We ran r2SCAN meta-GGA on BeOs2Cr (Fm-3m, No. 225) and found that its energy of formation is 0.00 eV/atom.
We ran r²SCAN+rVV10 on Y2S3 (R-3c, No. 167) (no spin) and found that its energy of formation is -2.40 eV/atom. Experimentally, Y2S3 (P21/m) has a formation enthalpy of -1180 kJ/mol (298 K).
When SnTiO3 (P-31m, No. 162) is calculated with r2SCAN meta-GGA, the energy of formation is -2.54 eV/atom.
We ran r2SCAN meta-GGA on AlTh2LiSi2 (Imm2, No. 44) and found that its energy of formation is -0.61 eV/atom.
When Na3Cu3As2 (R-3m) is calculated with r²SCAN+rVV10, the energy of formation is -0.36 eV/atom.
When Nb3N4 (Pm-3m, No. 221) is calculated with r2SCAN meta-GGA, the energy of formation is -1.08 eV/atom.
When LaNi2Ge2 (I4/mmm) is calculated with r²SCAN+rVV10, the energy of formation is -0.72 eV/atom.
We ran r2SCAN meta-GGA on Pd3ScB (Pm-3m, No. 221) and found that its energy of formation is -0.54 eV/atom.
When RbCuTe (Pmma) is calculated with r²SCAN+rVV10, the energy of formation is -0.63 eV/atom.
We ran r2SCAN meta-GGA on Ba3Pd2 (R-3m) and found that its energy of formation is -0.46 eV/atom.
We ran r2SCAN meta-GGA on HfTiGaC (P-3m1) and found that its energy of formation is -0.82 eV/atom.
We ran r2SCAN meta-GGA on Pt2LaSrSb2 (Imm2, No. 44) and found that its energy of formation is -1.20 eV/atom.
We ran r2SCAN meta-GGA on Sc3Yb (Pm-3m, No. 221) and found that its energy of formation is 0.12 eV/atom.
When ThCO4 (I4_1/amd, No. 141) is calculated with r2SCAN meta-GGA, the energy of formation is -2.58 eV/atom.
We ran r²SCAN+rVV10 on VLi2NaO4 (Pmn2_1, No. 31) and found that its energy of formation is -2.51 eV/atom.
When Mg2SiO4 (Cmc2_1, No. 36) is calculated with HSE06 hybrid DFT, the energy of formation is -2.72 eV/atom. As measured, Mg2SiO4 (forsterite, Pnma) has a formation enthalpy of -2178.5 kJ/mol (298 K).
When Na3Sb(AsF6)2F6 (P-3) is calculated with r2SCAN meta-GGA, the energy of formation is -2.63 eV/atom.
We ran r²SCAN+D4 on CuLiBrCl (R3m, No. 160) and found that its energy of formation is -1.18 eV/atom.
We ran r²SCAN+D4 on Nb2Mo2O11 (C2/m) and found that its energy of formation is -2.46 eV/atom.
We ran DFT (PBE) on LaPbTe (P4/nmm, No. 129) and found that its energy of formation is -1.02 eV/atom.
We ran r²SCAN+rVV10 on ilmenite-type LiTaO3 (R-3) and found that its energy of formation is -2.92 eV/atom. Measurements on LiTaO3 (hexagonal, R3c) find a formation enthalpy of -1419.2 kJ/mol (298 K).
We ran r2SCAN meta-GGA on Pd3Li2K (P6/mmm, No. 191) and found that its energy of formation is -0.23 eV/atom.
When TcW2Ta (F-43m, No. 216) is calculated with r2SCAN meta-GGA, the energy of formation is -0.17 eV/atom.
When AgSbI4 (P2/m, No. 10) is calculated with r²SCAN+rVV10, the energy of formation is -0.31 eV/atom.
We ran r2SCAN meta-GGA on CuGa (P213) and found that its energy of formation is -0.02 eV/atom.
We ran r²SCAN+D4 on LaSbTe (Pnma, No. 62) and found that its energy of formation is -1.50 eV/atom.
We ran r2SCAN meta-GGA on AcHO (P-43m, No. 215) and found that its energy of formation is -2.35 eV/atom.
We ran r2SCAN meta-GGA on copper beta-alumina (Al11CuO17) and found that its energy of formation is -3.08 eV/atom.
When InSc2H2 (I4/mmm, No. 139) is calculated with r2SCAN meta-GGA, the energy of formation is -0.70 eV/atom.
When defect chalcopyrite In2HgSe4 is calculated with r2SCAN meta-GGA, the energy of formation is -0.60 eV/atom.
When AsP (C2/m) is calculated with r²SCAN+rVV10, the energy of formation is 0.03 eV/atom.
We ran r2SCAN meta-GGA on Ac2GeF2 (P-3m1, No. 164) and found that its energy of formation is -2.77 eV/atom.